First-principles data

1. InGaAl4Sb6 (Pm), neutral In vacancy, 48-atom cell: HISS theoretical maximum bandgap in the neighbourhood of the Fermi energy 0.944 eV, total magnetic moment per cell 1 μB, maximum atom-resolved spin moment 0.232 μB
2. ZrTi2Sn2Se10, isolated sheet: HSE03 theoretical maximum bandgap in the neighbourhood of the Fermi energy 0.725 eV, theoretical E_LUMO − E_HOMO 0.725 eV
3. Na2GeHfSe4 (No. 10), v_Na^{×} (site 2 of 2), supercell size: 32 atoms: HSE06 hybrid DFT theoretical maximum bandgap in the neighbourhood of the Fermi energy 0.951 eV, theoretical E_LUMO − E_HOMO 0.000 eV
4. zinc-blende CdTe (F-43m), Ta substituting for Cd, 1 in 16: DD-RSH-CAM (remark: doubtful) theoretical maximum bandgap in the neighbourhood of the Fermi energy 0.837 eV; vs experiment: undoped CdTe (zinc blende, F-43m): band gap = 1.5 eV
5. Mn2Cr3AlSe8 (No. 166), Al_Cr^{×}, supercell size: 28 atoms: HSE06 hybrid DFT theoretical maximum bandgap in the neighbourhood of the Fermi energy 1.156 eV, theoretical E_LUMO − E_HOMO 1.156 eV, total magnetic moment per cell 35 μB, maximum atom-resolved spin moment 4.476 μB
6. Ba3HfTi2O9 (No. 164): SOGGA11 theoretical maximum bandgap in the neighbourhood of the Fermi energy 2.336 eV, theoretical E_LUMO − E_HOMO 2.336 eV
7. InAl3N4 (No. 4), Al_In^{×}, supercell size: 32 atoms: HSE06 hybrid DFT theoretical maximum bandgap in the neighbourhood of the Fermi energy 4.035 eV, theoretical E_LUMO − E_HOMO 4.035 eV
8. B4PAs2Sb (No. 25), As_Sb^{×}, supercell size: 32 atoms: HISS theoretical maximum bandgap in the neighbourhood of the Fermi energy 1.672 eV, theoretical E_LUMO − E_HOMO 1.672 eV
9. layered lithium niobite: RS-DDH theoretical maximum bandgap in the neighbourhood of the Fermi energy 2.391 eV, theoretical E_LUMO − E_HOMO 2.391 eV
10. zinc gallium selenide (ZnGa2Se4) (No. 111): DD-PBE0 theoretical maximum bandgap in the neighbourhood of the Fermi energy 2.118 eV, theoretical E_LUMO − E_HOMO 2.118 eV; vs experiment: ZnGa2Se4 (phase not stated): band gap = 2.2 eV (298 K, approximate; structure uncertain)
11. Si2C3 (No. 8): HSE06 hybrid DFT theoretical maximum bandgap in the neighbourhood of the Fermi energy 1.440 eV, theoretical E_LUMO − E_HOMO 1.440 eV
12. Ga4P3As (No. 36): HSE06 hybrid DFT theoretical maximum bandgap in the neighbourhood of the Fermi energy 1.936 eV, theoretical E_LUMO − E_HOMO 1.936 eV; vs experiment: GaP0.75As0.25 (alloy, F-43m): band gap = 2.12 eV (300 K, indirect, single-crystal epitaxial film, optical measurement)
13. Cs5F4Cl (No. 12), H_i^{×}, supercell size: 30 atoms: r2SCAN meta-GGA (remark: doubtful: the cell's symmetry or starting geometry may have kept it from a lower structure) theoretical maximum bandgap in the neighbourhood of the Fermi energy 5.294 eV, theoretical E_LUMO − E_HOMO 0.175 eV
14. La2NiPtO6 (No. 12), Cu_Ni, substituted fraction x = 1/4: HSE06 hybrid DFT (remark: not the ground state; doubtful) theoretical maximum bandgap in the neighbourhood of the Fermi energy 2.117 eV
15. In4P3Sb (No. 25), v_P^{×} (site 2 of 2), supercell size: 32 atoms: AK13 theoretical maximum bandgap in the neighbourhood of the Fermi energy 0.210 eV, theoretical E_LUMO − E_HOMO 0.000 eV
16. Bi4V2O11 (No. 2): HISS theoretical maximum bandgap in the neighbourhood of the Fermi energy 4.021 eV, theoretical E_LUMO − E_HOMO 4.021 eV